Compound & System & Theory & Remark & Result \\
\hline
180°-twisted heterobilayer of CdCl$_{2}$ atop HfSe$_{2}$ with the stacking sequence AbC BaC & sites lettered from the bottom, anions in capitals, strained to a common lattice & rev-vdW-DF2 with spin-orbit coupling & not checked against measurements & valence band maximum relative to the vacuum above (at Γ) -5.527 eV; share of the valence band maximum on layer 1 from the bottom 100 %; share of the valence band maximum on layer 2 from the bottom 0.00 %; conduction band minimum relative to the vacuum above (at M) -5.117 eV; share of the conduction band minimum on layer 1 from the bottom 100 %; share of the conduction band minimum on layer 2 from the bottom 0.00 % \\
heterobilayer of ZrSSe over ZrS$_{2}$, stacked AbC BaC, with atomic planes Se, Zr, S from the bottom up in the upper layer & sites lettered from the bottom, anions in capitals, strained to a common lattice & DFT-LDA & not checked against measurements & valence band maximum relative to the vacuum above -5.858 eV; conduction band minimum relative to the vacuum above -5.578 eV \\
parallel CdI$_{2}$-type ZnCl$_{2}$-on-PtS$_{2}$ bilayer in AbC AbC registry & sites lettered from the bottom, anions in capitals, strained to a common lattice & rev-vdW-DF2 with spin-orbit coupling & not checked against measurements & valence band maximum relative to the vacuum above (at 0.33 of the way from Γ to K) -6.231 eV; share of the valence band maximum on layer 1 from the bottom 96 %; share of the valence band maximum on layer 2 from the bottom 4 %; conduction band minimum relative to the vacuum above (at 0.46 of the way from Γ to M) -4.577 eV; share of the conduction band minimum on layer 1 from the bottom 98 %; share of the conduction band minimum on layer 2 from the bottom 2 % \\
bilayer of WSiGeN4 (N-Si-N-W-N-Ge-N from the bottom) on WSiGeN4 (N-Ge-N-W-N-Si-N from the bottom) in AbBcBbA CbBaBbC stacking & sites lettered from the bottom, anions in capitals & rev-vdW-DF2 with spin-orbit coupling & not checked against measurements & valence band maximum relative to the vacuum above (at Γ) -5.705 eV; share of the valence band maximum on layer 1 from the bottom 50 %; share of the valence band maximum on layer 2 from the bottom 50 %; conduction band minimum relative to the vacuum above (at K) -4.087 eV; share of the conduction band minimum on layer 1 from the bottom 50 %; share of the conduction band minimum on layer 2 from the bottom 50 % \\
PtSSe (Se-Pt-S from the bottom) on GaS bilayer in AbbA CaB stacking & sites lettered from the bottom, anions in capitals, strained to a common lattice & rev-vdW-DF2 with spin-orbit coupling & not checked against measurements & valence band maximum relative to the vacuum above (at 0.27 of the way from Γ to M) -6.414 eV; share of the valence band maximum on layer 1 from the bottom 4 %; share of the valence band maximum on layer 2 from the bottom 96 %; conduction band minimum relative to the vacuum above (at 0.76 of the way from Γ to K) -5.072 eV; share of the conduction band minimum on layer 1 from the bottom 2 %; share of the conduction band minimum on layer 2 from the bottom 98 % \\
two-dimensional HfOCl$_{2}$ monolayer with the NbOI$_{2}$-type lattice & relaxed from a polar start & r²SCAN+rVV10 & not checked against measurements; it has no polar well; another form is lower than the polar one & valence band maximum relative to the vacuum above (at Γ) -7.373 eV; conduction band minimum relative to the vacuum above (at Γ) -4.376 eV \\
bilayer of GaSe-type GaInTe2 (Te-In-Ga-Te from the bottom) on GaSe-type GaInTe2 (Te-Ga-In-Te from the bottom) in AbbA BaaB stacking & sites lettered from the bottom, anions in capitals & r²SCAN+rVV10 & not checked against measurements & valence band maximum relative to the vacuum above (at 0.15 of the way from Γ to K) -5.204 eV; share of the valence band maximum on layer 1 from the bottom 50 %; share of the valence band maximum on layer 2 from the bottom 50 %; conduction band minimum relative to the vacuum above (at M) -3.978 eV; share of the conduction band minimum on layer 1 from the bottom 50 %; share of the conduction band minimum on layer 2 from the bottom 50 % \\
3R-like MoSi$_{2}$N$_{4}$ homobilayer with the stacking sequence AbBcBbA BcCaCcB & under a vertical pressure of 4 GPa, sites lettered from the bottom, anions in capitals & r²SCAN+rVV10 & not checked against measurements & valence band maximum relative to the vacuum above (at Γ) -5.119 eV; share of the valence band maximum on layer 1 from the bottom 95 %; share of the valence band maximum on layer 2 from the bottom 5 %; conduction band minimum relative to the vacuum above (at K) -3.524 eV; share of the conduction band minimum on layer 1 from the bottom 0.00 %; share of the conduction band minimum on layer 2 from the bottom 100 % \\
5-layer stack of InSe in AbbA CaaC AbbA BccB CaaC stacking & sites lettered from the bottom, anions in capitals & rev-vdW-DF2 with spin-orbit coupling & not checked against measurements & valence band maximum relative to the vacuum above (at 0.12 of the way from Γ to K) -5.564 eV; share of the valence band maximum on layer 1 from the bottom 11 %; share of the valence band maximum on layer 2 from the bottom 23 %; share of the valence band maximum on layer 3 from the bottom 30 %; share of the valence band maximum on layer 4 from the bottom 24 %; share of the valence band maximum on layer 5 from the bottom 12 % \\
a bilayer of GaSe-type GaInS2 (S-In-Ga-S from the bottom) on HfSe2 in AbC BccB stacking & sites lettered from the bottom, anions in capitals, strained to a common lattice & rev-vdW-DF2 with spin-orbit coupling & not checked against measurements & valence band maximum relative to the vacuum above (at Γ) -5.202 eV; share of the valence band maximum on layer 1 from the bottom 100 %; share of the valence band maximum on layer 2 from the bottom 0.00 %; conduction band minimum relative to the vacuum above (at M) -4.903 eV; share of the conduction band minimum on layer 1 from the bottom 99 %; share of the conduction band minimum on layer 2 from the bottom 1 % \\
monolayer H-MoTe2 on a polar monolayer of CuBiP2S6 & √3×√3 on 1×1 cells, rotated by 30°, the polar layer strained to fit, the polar layer's dipole away from H-MoTe2, which lies on its side without the Cu & optB86b-vdW & not checked against measurements & valence band maximum relative to the vacuum above -5.037 eV; conduction band minimum relative to the vacuum above -4.134 eV \\
AbC BcA-stacked ZrSSe/SnS$_{2}$ heterobilayer with ZrSSe on top, ordered S-Zr-Se from the bottom & sites lettered from the bottom, anions in capitals, strained to a common lattice & rev-vdW-DF2 with spin-orbit coupling & not checked against measurements & valence band maximum relative to the vacuum above (at Γ) -5.847 eV; share of the valence band maximum on layer 1 from the bottom 0.00 %; share of the valence band maximum on layer 2 from the bottom 100 %; conduction band minimum relative to the vacuum above (at M) -5.555 eV; share of the conduction band minimum on layer 1 from the bottom 55 %; share of the conduction band minimum on layer 2 from the bottom 45 % \\
van der Waals heterostructure of monolayer ZrS$_{2}$ on polar monolayer In$_{2}$Te$_{3}$ (α-In$_{2}$Se$_{3}$ structure) & 2×2 on √3×√3 cells, rotated by 30°, the polar layer strained to fit, the polar layer's dipole away from ZrS2, which lies on its sixfold side & rev-vdW-DF2 with spin-orbit coupling & not checked against measurements; rough, as the gap is nearly or fully closed & valence band maximum relative to the vacuum above (at Γ in the supercell's folded zone) -5.575 eV; share of the valence band maximum on layer 1 from the bottom 74 %; share of the valence band maximum on layer 2 from the bottom 26 %; conduction band minimum relative to the vacuum above (at Γ in the supercell's folded zone) -5.533 eV; share of the conduction band minimum on layer 1 from the bottom 2 %; share of the conduction band minimum on layer 2 from the bottom 98 % \\
bilayer of GaSe-type GaInS2 (S-In-Ga-S from the bottom) on GaSe in AbbA BccB stacking & sites lettered from the bottom, anions in capitals, strained to a common lattice & rev-vdW-DF2 & not checked against measurements & valence band maximum relative to the vacuum above -5.670 eV; conduction band minimum relative to the vacuum above -4.615 eV \\
antiparallel bilayer of H-WTe2 in AbA BaB stacking & sites lettered from the bottom, anions in capitals & HSE06 on r²SCAN+rVV10 geometries & not checked against measurements & valence band maximum relative to the vacuum above (at K) -4.948 eV; share of the valence band maximum on layer 1 from the bottom 50 %; share of the valence band maximum on layer 2 from the bottom 50 %; conduction band minimum relative to the vacuum above (at K) -3.529 eV; share of the conduction band minimum on layer 1 from the bottom 50 %; share of the conduction band minimum on layer 2 from the bottom 50 % \\
pair of identically oriented GaSe monolayers stacked as AbbA BccB & under a vertical pressure of 4 GPa, sites lettered from the bottom, anions in capitals & HSE06 on r²SCAN+rVV10 geometries & not checked against measurements & valence band maximum relative to the vacuum above (at 0.14 of the way from Γ to K) -5.712 eV; share of the valence band maximum on layer 1 from the bottom 49 %; share of the valence band maximum on layer 2 from the bottom 51 %; conduction band minimum relative to the vacuum above (at M) -3.531 eV; share of the conduction band minimum on layer 1 from the bottom 55 %; share of the conduction band minimum on layer 2 from the bottom 45 % \\